First-principles data

r²SCAN+rVV10 predicts that Tl2Cd2TeO6 [C2/m] has a magnetic moment of 0.00 μB/atom.